Computed values

zero-bias MIM junction of FE ZrO$_2$(001) (Pca2_1) with Mo(110) on both sides, 8 cation planes thick, bcc Mo strained to fit the film, abrupt single-domain model, polarization counted from cubic fluorite, with 1/2 N added for each outermost cation at its top interface by PBEsol with a finer k-mesh on r²SCAN+rVV10 geometries (remark: not checked against measurements) => energy difference between the two polarisation directions (upward minus downward) 0.06 J/m²
α-BeO, migration of the $\mathrm{Ca_{Be}}$–$\mathrm{Vac_{Be}}$ pair, path: the lowest for long-range travel within one plane, charge -2 by HSE06 (remark: not checked against measurements) => diffusion energy barrier 2.20 eV
reaction Co(iPr-amd)2* → Co(CH3CH(CH3)NC(CH3)NC(CH3)CH3)(iPr-amd)* + H* on Co/Si-terminated CoSi(100) precovered with 0.6 iPr-amd per nm², 1.56 nm² cell, iPr-amd: N,N'-diisopropylacetamidinate by rev-vdW-DF2 (remark: this method missed its lab check on clean surfaces' barriers; an adsorbed state may be short-lived; DFT didn't follow the whole path) => activation energy (E$_a$) relative to the adsorbed reactant state 1.51 eV
Sc-terminated ScSi(010) surface covered by a layer of H atoms, axes c < a < b, 10.3 H atoms/nm² by RPBE on rescaled rev-vdW-DF2 geometries (remark: the same calculation in rev-vdW-DF2 missed its lab check on pure metals) => average adsorption energy per hydrogen atom relative to ½ H$_2$(g), exothermic adsorption negative 0.01 eV
amorphous SiO2 with 4.1 OH per nm², band of the symmetric C-H stretch of CH3 bonded to C (2 modes per cell) at the reacting site after the step O-H* + SiMe3(NEt2) → O-SiMe2(NEt2)* + CH4, 1.5 nm² cell by r²SCAN+rVV10 (remark: one small patch, and a learned potential made the glass; the product may have lower forms) => average interatomic distance in the bonds that stretch 1.093 Å, bond-parallel Cartesian force constant k$_∥$ between the two bonded atoms 29.9 eV/Å²
gaseous Hf(NH2)(NMe2)2, name: amidobis(dimethylamido)hafnium by binary-encounter-Bethe (BEB) theory on G0W0 levels//ωB97X-D3(BJ) (remark: not checked against measurements) => σ$_{max}$ (total electron-impact ionization) 26.4 Å², electron impact energy at maximum σ$_{ion}$ 70 eV
non-crystalline In-Ga oxide of metal composition In:Ga = 2:1, O atom (neighbours In at 2.14 Å (which has 6 O), In at 2.16 Å (5 O), In at 2.17 Å (6 O), In at 2.27 Å (5 O); 2.53 Å from the defect) at an O vacancy holding two H (charge 0; as two H on metals; the missing O was bonded to 1 In and 2 Ga; nearest metals Ga at 2.0 Å, Ga at 2.1 Å, In at 2.4 Å, In at 2.9 Å and Ga at 3.6 Å) by LAK ΔSCF on r²SCAN geometries (remark: not checked against measurements; a learned potential made the glass) => oxygen 1s core-level binding energy minus its mean value in the film without defects -0.03 eV
inward migration of phosphorus at the Si/Ti-terminated (0001) surface of Ti$_5$Si$_3$, 2.1 P atoms/nm², from its most stable site on the surface to that up to 2.15 Å deep by r²SCAN+rVV10 on rescaled rev-vdW-DF2 geometries (remark: not checked against measurements; the slab may have a lower magnetic state) => overall activation barrier E$_a$ (not ZPE-corrected) 2.42 eV
heavily doped SiGe (F-43m) with 1.56% substitution of Ge by V ([V] = 3.7×10²⁰ cm⁻³), ordered alloy, periodic array of neutral dopants, at the undoped r2SCAN lattice, no spin-orbit coupling by r2SCAN (remark: the same calculation in HSE06 missed its lab check) => computed E$_g$(charged) − E$_g$(neutral) for the undoped host with as many holes in jellium 0.008 eV, optical effective mass of the undoped host with the same number of holes in a jellium background 0.299 m_e, unscreened plasmon energy of the undoped host at matched hole density in a homogeneous neutralizing background 1.30 eV
rutile TiO$_2$ [P4$_2$/mnm, #136], $\mathrm{F_{O}}$-$\mathrm{F_{O}}$ associate, charge 0, spin 1, about C2 symmetry, nucleus: O with 3 Ti at 1.87 to 2.02 Å, 2.02 Å from the atom with the most spin, mean of 2 alike by r²SCAN on HSE06 geometries (remark: in a test radical the isotropic part was over 25% off the all-electron value) => ¹⁷O Fermi contact term 1.97 MHz, uniaxial hyperfine constant b of the oxygen-17 nucleus (A∥ = a + 2b) -0.89 MHz
amorphous Al$_2$O$_3$ with a surface OH density of 7.2 nm⁻², band of the Al-O stretch of OH bonded to Al (mixed with the motion of the slab's own bonds; the higher in wavenumber of 2 such; one mode per cell) at the reacting site before the step O-H* + HfCl4 → O-HfCl3* + HCl, 1.1 nm² cell by PBEsol (remark: not checked against measurements; one small patch, and a learned potential made the glass; other bonds also changed, which the equation doesn't show; rough, from few k-points) => I$_{IR}$ per cell (in-plane, x + y) 130 km/mol
Co [Fm-3m, #225], in tension along [100], other stresses relaxed by PBEsol => transverse strain perpendicular to the loading direction and to [010] at 1% tensile strain -0.4 %, transverse strain perpendicular to the loading direction and to [010] at 2.5% tensile strain -0.9 %, transverse strain perpendicular to the loading direction and to [010] at 5% tensile strain -1.6 %, transverse strain perpendicular to the loading direction and to [010] at 7.5% tensile strain -2.3 %, transverse strain perpendicular to the loading direction and to [010] at 10% tensile strain -2.9 %, transverse strain perpendicular to the loading direction and to [010] at 12.5% tensile strain -3.4 %
Rh [Fm-3m], Ti-C pair (Ti on Rh's site and interstitial C), 108-site supercell, 2.19 Å apart, sharing 4 host neighbours, C beside 5 Rh by r2SCAN => relaxation volume change ΔV$_{rel}$ on pairing -0.3 Å³, largest shift in position of any host atom 0.15 Å, QTAIM atomic charge q(Ti) 1.54 e, nearest Ti–Rh separation 2.59 Å, Ti off-site displacement 0.16 Å, QTAIM atomic charge q(C) -0.69 e
Hf(NEtMe)4 adsorbed on bare TiN(111), ending in Ti, coverage 0.68 per nm², reacted: split into HfC12H29N4 (on Ti) and 3 × H (on Ti), 4 C-H bonds opened and 1 Hf-H bond formed by vdW-DF2 (remark: the same calculation in r2SCAN+rVV10 missed its lab check; other products may be lower) => reactive adsorption energy relative to the gas-phase molecule (negative = exothermic) -6.35 eV
β-Ga$_2$O$_3$, clean (010) surface, ordered monolayer of the carboxylic acid C7H6O2 (R-COOH → RCOO* + H*, R = phenyl, H* on a surface anion) by r²SCAN+rVV10 on rev-vdW-DF2 geometries (remark: this kind of calculation missed its lab check) => grafting density giving the lowest per-molecule energy (of 1.46, 2.91 and 4.37) 1.46 molecules/nm²
HfO$_2$ [Pca2$_1$, #29], $\mathrm{Si_{Hf}}$-$\mathrm{Si_{Hf}}$ associate, charge +1, spin 1/2, about C1 symmetry, nucleus: Hf with 7 O at 2.04 to 2.32 Å, 2.32 Å from the atom with the most spin by PBEsol on HSE06 geometries (remark: a lower, rearranged state exists; the electron may be partly the host's own; the isotropic part lacks core polarization) => ¹⁷⁷Hf Fermi contact hyperfine interaction -9.02 MHz, ¹⁷⁷Hf anisotropic hyperfine parameter b (A∥ = a + 2b) -0.39 MHz
TaCl$_5$ on GaN(0001) with 75% of top Ga sites capped by NH$_2$ and 25% by NH$_3$, coverage 0.95 per nm², intact by r²SCAN+rVV10 (remark: the slab has an unscreened polarization field) => E$_{def}$,surf 0.61 eV, adsorbate strain energy (distortion/interaction analysis) 0.74 eV, interaction energy between the deformed adsorbate and the deformed surface -2.05 eV, nonlocal dispersion contribution to the adsorption energy -0.51 eV, zero-point energy change upon adsorption (ΔZPE) 0.02 eV, harmonic wavenumber of the highest-frequency adsorbate mode 414 cm^-1
CoCl$_2$* → CoCl* + Cl* on the Si-terminated CoSi$_2$(111) surface with 5.4 CH$_3$/nm² preadsorbed, 1.12 nm² cell by harmonic transition-state theory on r²SCAN+rVV10//rev-vdW-DF2 (remark: the same calculation in rev-vdW-DF2 missed its lab check on clean surfaces' barriers; the surface itself rearranges; the layer rearranges into a lower form than its reference; the saddle has no imaginary mode on a rigid slab) => lg(k$_{fwd}$/s⁻¹) at 200 °C 6.6, lg(k$_{fwd}$/s⁻¹) at 300 °C 7.6, lg(k$_{fwd}$/s⁻¹) at 400 °C 8.4, base-10 logarithm of the per-site reverse rate constant in s⁻¹ at 300 °C and unit coverages 5.7
a Ge dangling bond (backed by two Si and one Ge) near the interface of SiO2 on relaxed Si0.75Ge0.25(001), 0.9 Å into the Si0.75Ge0.25 from interface 1, total charge 0, reaction: Ge-H → bare Ge + H in a nearby bond by HSE06 (remark: one path at one site in one model; more than one step, with one saddle converged; the products have a lower arrangement; this method missed its lab check) => energy of the transition state relative to the final state 0.27 eV
Zn at the Σ11 (113)[1-10] symmetric tilt grain boundary in fcc Al, 1.08 solute atoms per nm² by RPBE (remark: the same calculation in r2SCAN missed its lab check) => segregation energy at the most stable site, relative to the most stable site in bulk Al (negative = bound) -0.06 eV
a single H adatom on Zn(0001) by transition-state theory on RPBE with r²SCAN+rVV10's prefactor (remark: the same calculation in r2SCAN+rVV10 missed its lab check on barriers) => per-path rate constant for hopping in the lowest-barrier direction at 25 °C 5.7e+10 s⁻¹, per-path rate constant for hopping in the lowest-barrier direction at 100 °C 1.5e+11 s⁻¹, per-path rate constant for hopping in the lowest-barrier direction at 250 °C 4.6e+11 s⁻¹
NH$_2$/NH-terminated β-Si$_3$N$_4$(0001) (6.0 NH$_2$ nm⁻², 6.0 NH nm⁻²), band of the symmetric stretch of H bonded to two B (one mode per cell) at the reacting site after the step N-H* + B2H6 → N-B2H5* + H2, 1.5 nm² cell by PBEsol (remark: not checked against measurements; the product may have lower forms; rough, from few k-points) => I$_{IR}$ per cell (in-plane, x + y) 3.8 km/mol
clean rutile GeO$_2$ (110) surface, ordered monolayer of the thiol C6H6S (R-SH → RS* + H*, R = phenyl, H* on a surface anion), 2.8 molecules per nm², 1 per cell by rev-vdW-DF2 (remark: not checked against measurements; sensitive to the slab's thickness) => average reaction energy per adsorbate (uncoated surface and gas as reference, negative = favourable) -1.73 eV, reaction energy per unit area relative to the uncoated surface and gas-phase molecules (negative = favorable) -4.9 eV/nm²
wurtzite GaN with Sr on 12.5% of the cation sites and Sn on 12.5% of the cation sites, stress-free, one quasi-random Ga36Sr6Sn6N48 cell, uniform polarization reversal through the layered hexagonal structure by r2SCAN (remark: not checked against measurements) => activation barrier for ferroelectric switching 389.0 meV per formula unit, total energy change on polarization reversal with the dopant configuration frozen -5.8 meV per formula unit, c-axis spontaneous polarization, half the polarization change on switching 120.1 μC/cm2
bare Ag(111), surface Ag atom (bonded to 9 Ag, and to Al of the adsorbate; level with the adsorbate-free surface's top heavy atom; one of 3 alike) beside the adsorbed product of the step AlMe3 → AlMe2* + Me*, coverage 0.87 per nm² by r²SCAN on r²SCAN+rVV10 geometries (remark: the product may have lower forms) => Bader effective charge of silver in the ground state -0.11 e, Bader atomic charge q(Ag) in the core-hole final state, hole charge counted 0.31 e, peak-to-peak variation of the initial-state silver 3d5/2 shift among like atoms 0.09 eV
Si(111), with one H on each top Si atom, gain peak (mostly the umbrella of CH3 bonded to Si) in the infrared difference spectrum (after less before, reacting groups only, field normal to the surface, 20 cm-1 line width) of the step Si-H* + SiMe3(NMe2) → Si-SiMe3* + HNMe2, 1.2 nm² cell by r²SCAN+rVV10 (remark: not checked against measurements; the product may have lower forms) => IR intensity increase ΔI per cell, as one line of the same peak height 3.1 km/mol
bare, unpassivated (10-10) AlN, N atom (bonded to 2 C and Hf, and to Al of the surface; one of 3 alike) of intact adsorbed Hf(NEtMe)4, coverage 0.59 per nm² by PBEsol ΔSCF on r²SCAN+rVV10 geometries (remark: not checked against measurements; partly dissociated, with a bond stretched by over 18%; at best metastable, as a reacted form is lower) => ΔBE(N 1s) relative to N bonded to 2 C and 1 Hf in Hf(NEtMe)4(g) 0.55 eV
AlCu [C2/m, #12], Cl at a vacancy of Al near Al on Cu's site, replacing one 2a Cu atom, cell with β = 125° by PBEsol + defect scattering theory (remark: not checked against measurements) => average residual resistivity per at.% over crystal directions, dilute limit 17.0 μΩ cm per at.%
reaction NiCp(NO)* → Ni(NO)* + (Cp)* on Ni/Si-terminated NiSi(111) precovered with 5.2 CH3 per nm², 1.16 nm² cell by optB88-vdW//rev-vdW-DF2 (remark: the same calculation in rev-vdW-DF2 missed its lab check on clean surfaces' barriers; the layer rearranges into a higher form than its reference, and a lower one may exist; a lower path may have been missed) => transition-state energy referenced to the vapour-phase reactant 0.81 eV
Zr [P63/mmc], Be migration by the interstitial mechanism by optB86b-vdW on r²SCAN geometries (remark: not checked against measurements; activation energies built on it missed their lab check) => activation energy for migration in three dimensions 0.62 eV
OH-covered wurtzite ZnO(0001) with 5.6 bridging OH groups per nm², reaction O-In(NMe2)2* + H2O → O-In(NMe2)(OH)* + HNMe2 (co-reactant's ligand exchange; following O-H* + In(NMe2)3 → O-In(NMe2)2* + HNMe2; the grafted In is bonded to one O and one OH of the surface), 1.08 nm² cell by rev-vdW-DF2//r²SCAN+rVV10 (remark: not checked against measurements; the polar slab has an unscreened field; the reference surface relaxed to a lower form) => E$_{ads}$ before reaction (negative = bound) -1.15 eV, overall reaction energy, from separated reactants to separated products 0.14 eV, reaction energy at the most stable site found, from separated reactants to separated products -0.35 eV, product-complex energy relative to the separated reactants (products adsorbed, not yet desorbed) -1.10 eV, E$_{des}$ of the gaseous product 1.24 eV
non-crystalline In-Ga oxide of metal composition In:Ga = 1:2, Ga atom (bonded to 4 O; 3.72 Å from the defect) at an O vacancy holding two H (charge +2; as one H on metal and a hydroxyl; the missing O was bonded to 3 Ga; nearest metals Ga at 2.0 Å, Ga at 2.1 Å, Ga at 2.3 Å, Ga at 2.8 Å and Ga at 3.1 Å) by r2SCAN (remark: such values missed their lab check; a learned potential made the glass) => ⁷¹Ga quadrupole coupling constant (C_Q) -26.4 MHz, η (EFG) 0.44